{"formula": "step in which adsorbed CH3 and adsorbed O react to give adsorbed CH2 and adsorbed OH on Ru(10-11)", "xc": "harmonic transition-state theory on RPBE//rev-vdW-DF2", "log10 of the forward rate constant in s⁻¹ (200 °C, per site at unit coverages)": -1.1, "log10 of the forward rate constant in s⁻¹ (300 °C, per site at unit coverages)": 1.4, "log10 of the forward rate constant in s⁻¹ (400 °C, per site at unit coverages)": 3.1, "log10 of the backward rate constant in s⁻¹ (300 °C, per site at unit coverages)": 4.4}
{"formula": "gas-phase silylation MoO2(acac)2 + Si2H6 → MoO2(SiH3)(acac) + SiH3OC(CH3)(CHC(CH3)(O))", "case": "acac: acetylacetonate", "xc": "PW6B95-D3(BJ)//ωB97X-D3(BJ)", "remark": "not checked against measurements; part of the path wasn't followed, so the barrier may be higher", "activation enthalpy at 298 K (from separated reactants, singlet path) [kJ/mol]": 157.6}
{"formula": "Cl adsorbed on clean Mo(100), coverage 20.2 nm⁻²", "case": "removal of one surface atom as MoCl4(g), periodic surface cell, 0.79 nm² in area", "xc": "r2SCAN+rVV10", "remark": "not checked against measurements; a rebuilt layer, which a real surface needn't reach; an upper bound; its electronic state is in doubt; r2SCAN+rVV10's magnetism here may be an artefact", "removal energy (at the easiest site found, with any ligands taken from the surface) [eV]": 1.29}
{"formula": "α-cristobalite SiO2(101) surface with 4.9 single silanol groups per nm²", "case": "O atom (in CH2O; bonded to C, and to Si of the surface) of reacted HCHO (turned into CH3O2 (with OH from the slab, on Si)), 0.61 nm⁻² coverage", "xc": "r2SCAN+rVV10", "remark": "other products may be lower", "bond length O-C [Å]": 1.41, "bond length O-Si (to the surface) [Å]": 1.61, "height above the adsorbate-free surface's top heavy atom [Å]": -0.3}
{"formula": "GaEt3 adsorbed on bare anatase TiO2(101)", "case": "not dissociated, surface concentration 0.86E14 cm-2", "xc": "ωB97M-V//r2SCAN+rVV10", "remark": "not checked against measurements", "adsorption energy (negative if bound) [eV]": -1.42}
{"formula": "single ruthenium atom substituted into the tungsten lattice 2.2 Å beneath the (110) face", "xc": "rev-vdW-DF2", "height of Ru above the clean surface's top atoms [Å]": -2.21, "displacement of Ru from the lattice site [Å]": 0.04, "distance from Ru to the nearest W [Å]": 2.74, "Bader charge of Ru [e]": -0.61, "largest displacement of a host atom [Å]": 0.06}
{"formula": "AlMe3 adsorbed on fluorinated bixbyite Y2O3(111), with 3.1 bridging F per nm²", "case": "not dissociated, surface concentration 0.52E14 cm-2", "xc": "HSE06-D3//r2SCAN+rVV10", "remark": "not checked against measurements", "adsorption energy (against half a free Al2Me6 molecule) [eV]": -2.18}
{"formula": "single Mo atom on freestanding 1T-SnS2 monolayer with one S vacancy in the top S layer", "case": "adsorption geometry, approach from the underside", "xc": "r2SCAN+rVV10", "Bader charge of Mo [e]": 1.12, "Hirshfeld moment of Mo [μB]": 1.58, "net spin moment [μB]": 2, "shortest Mo-S distance [Å]": 2.28, "shortest Mo-Sn distance [Å]": 2.68}
{"formula": "initially bare Al(110), after adsorbing 2.2 F per nm²", "case": "reaction 1/2 F2(g) → F(surface), 0.90 nm² cell", "xc": "rev-vdW-DF2//r2SCAN+rVV10", "remark": "r2SCAN+rVV10 missed its lab check", "mean reaction energy (from zero up to this coverage) [eV]": -4.32, "mean reaction energy (from 1.1 per nm² up to this coverage) [eV]": -4.29}
{"formula": "gaseous RhF6", "case": "name: rhodium hexafluoride", "xc": "ωB97M-V//ωB97X-D3(BJ)", "remark": "spin-contaminated", "change in the cation's energy on relaxing from the neutral's geometry (the cation is in loosely held pieces) [eV]": -1.27}
{"formula": "wurtzite ZnO", "sg": "P63mc", "case": "vacancy of Zn, charge 0, spin 1, about Cs symmetry, nucleus: Zn with 4 O at 1.94 to 2.00 Å, 2.0 Å from the atom with the most spin, mean of 2 alike, the lower in isotropic coupling's size of 2 such", "xc": "r2SCAN on HSE06 geometries", "quadrupole coupling eQVzz/h of ⁶⁷Zn [MHz]": 13.7, "net spin on the atom (in its Voronoi cell) [electrons]": 0.010}
{"formula": "first intermediate of Si–O bond scission in Si(OSiH3)F2-OSiH3 (SiO2 cluster model) by HF in water", "case": "6 further explicit waters, etchant at 1 mol/L, associative path; at this point: adduct", "xc": "B3LYP-D4/C-PCM", "Si-O distance (bond to the leaving group) [Å]": 1.665}
{"formula": "rutile TiO2 with 1 Si for Ti in 8 formula units", "case": "(101) film clamped to the lattice of SnO2, space group P1, the ideal rutile cell's axes, single domain at 0 K and fixed strain", "xc": "r2SCAN+rVV10 with PBEsol's Born charges and ε∞", "remark": "this method missed its lab check; the cell is polar, so this may be a frozen ferroelectric's response; undoped rutile TiO2 comes out much too soft", "lowest principal static permittivity": 50.9, "middle principal static permittivity": 80.3, "highest principal static permittivity": 114}
{"formula": "free-standing (0001) film of 4 cation layers cut from hexagonal (P-3m1) La2O3", "case": "hkl for a 3.9 × 3.9 × 6.1 Å cell, ε_biax = +2%, bare", "xc": "HSE06 on r2SCAN+rVV10 geometries", "remark": "this method missed its lab check; the k-mesh can miss a band edge", "ionisation energy (from the bulk band edge, mean of both faces) [eV]": 5.91}
{"formula": "Si", "case": "O_i-Au_Si pair, charge 0, spin 1/2, about Cs symmetry, nucleus: O with 2 Si at 1.62 to 1.63 Å, part of the defect, 3.79 Å from the atom with the most spin", "xc": "HSE06 hybrid DFT", "isotropic ¹⁷O hyperfine coupling a [MHz]": 1.08, "axial ¹⁷O hyperfine coupling b (A∥ = a + 2b) [MHz]": 0.08, "quadrupole coupling eQVzz/h of ¹⁷O [MHz]": -5.33, "field-gradient asymmetry η": 0.39, "net spin on the atom (in its Voronoi cell) [electrons]": 0.004}
{"formula": "the first intermediate in the aqueous cleavage of the Si-C bond of SiF3-CH3 (a cluster model of a low-k organosilicate) by NH2O⁻", "case": "3 further explicit waters, etchant at 1 mol/L, associative path; at this point: adduct", "xc": "B3LYP-D4/C-PCM", "Si-C distance (bond to the leaving group) [Å]": 1.867, "Si-O distance (new bond) [Å]": 1.667, "angle between the new bond and the bond to the leaving group [degrees]": 123}